Calculated properties

Task: estimate the r²SCAN+U shifted to the HSE06 gap result for Li3Fe2(PO4)2F2 (P-1, triclinic).
Answer: n at 589 nm along the indicatrix axis 24° from the crystallographic c axis 1.72, refractive index at 589 nm for light polarized at 14° to a 1.88 and index of refraction at 589 nm along a principal axis tilted 44° from b 1.99

Q: What does r²SCAN shifted to the HSE06 gap give for SrBeTh2N4 (Cmcm, orthorhombic)?
A: The RI at 589 nm (along a) is 2.71, the n (E ∥ b, λ = 589 nm) is 2.63 and the index of refraction along c at a wavelength of 589 nm is 2.59.

Q: What does r²SCAN+rVV10 shifted to the HSE06 gap give for K2PbCd2Te4 (C2/m, monoclinic)?
A: The n at 589 nm along the indicatrix axis 26° from the crystallographic c axis is 3.12, the refractive index at 589 nm for light polarized at 47° to a is 3.13 and the n (E ∥ b, λ = 589 nm) is 3.15.

Q: What does r²SCAN+U shifted to the HSE06 gap give for V5O6(BO3) (Cmc21, orthorhombic)?
A: The RI at 589 nm (along a) is 2.15, the n (E ∥ b, λ = 589 nm) is 2.14 and the index of refraction along c at a wavelength of 589 nm is 2.07.

Task: estimate the r²SCAN shifted to the HSE06 gap result for GdHfF7 (P21, monoclinic).
Answer: refractive index at 589 nm for light polarized at 10° to a 1.46, n (E ∥ b, λ = 589 nm) 1.46 and RI at 589 nm (close to the ab-plane normal) 1.47

Task: estimate the r²SCAN+U shifted to the HSE06 gap result for MgMn3O7 (R-3, rhombohedral).
Answer: ordinary refractive index at 589 nm 2.50 and index of refraction along c at a wavelength of 589 nm 2.12

Q: What does r²SCAN shifted to the HSE06 gap give for Li3NdY2Se6 (C2/m, monoclinic)?
A: The n(589 nm, E ⊥ ab) is 2.55, the RI at 589 nm (along a) is 2.68 and the n (E ∥ b, λ = 589 nm) is 2.68.

Q: What does r²SCAN+rVV10 shifted to the HSE06 gap give for Na4BaBi2 (R-3m, rhombohedral)?
A: The ordinary refractive index at 589 nm is 4.90 and the index of refraction along c at a wavelength of 589 nm is 3.69.

Q: What does r²SCAN+U shifted to the HSE06 gap give for barium manganese niobate (P-3m1, trigonal)?
A: The ordinary refractive index at 589 nm is 2.20 and the index of refraction along c at a wavelength of 589 nm is 2.18.

Task: estimate the r²SCAN shifted to the HSE06 gap result for Ca2TiO4 (Pnma).
Answer: RI at 589 nm (along a) 1.82, n (E ∥ b, λ = 589 nm) 1.85 and index of refraction along c at a wavelength of 589 nm 1.88

Q: What does r²SCAN+rVV10 shifted to the HSE06 gap give for C20H6F10N2 (P-1, triclinic)?
A: The n at 589 nm along the indicatrix axis 27° from the crystallographic c axis is 1.47, the index of refraction at 589 nm along a principal axis tilted 31° from b is 1.93 and the refractive index at 589 nm for light polarized at 48° to a is 3.03.

Task: estimate the r²SCAN shifted to the HSE06 gap result for EuHP4O12 (P-1).
Answer: n(589 nm) nearly ⊥ bc 1.55, index of refraction at 589 nm along a principal axis tilted 41° from b 1.56 and index of refraction at 589 nm along a principal axis tilted 49° from b 1.60

Q: What does r²SCAN+rVV10 shifted to the HSE06 gap give for Rb2KVS4 (Pmmn, orthorhombic)?
A: The RI at 589 nm (along a) is 2.50, the n (E ∥ b, λ = 589 nm) is 2.34 and the index of refraction along c at a wavelength of 589 nm is 2.31.

Task: estimate the r²SCAN+rVV10 shifted to the HSE06 gap result for C22H14F2 (P-1, triclinic).
Answer: n(589 nm, E nearly ⊥ ac) 1.70, refractive index at 589 nm for light polarized at 4° to a 2.00 and n(589 nm, E ⊥ ab) 2.09

Task: estimate the r²SCAN shifted to the HSE06 gap result for PtF4 (Fdd2).
Answer: RI at 589 nm (along a) 2.01, n (E ∥ b, λ = 589 nm) 2.00 and index of refraction along c at a wavelength of 589 nm 1.89

Q: What does r²SCAN shifted to the HSE06 gap give for AgB4O6F (C2)?
A: The RI at 589 nm (close to the ab-plane normal) is 1.51, the n (E ∥ b, λ = 589 nm) is 1.60 and the refractive index at 589 nm for light polarized at 5° to a is 1.61.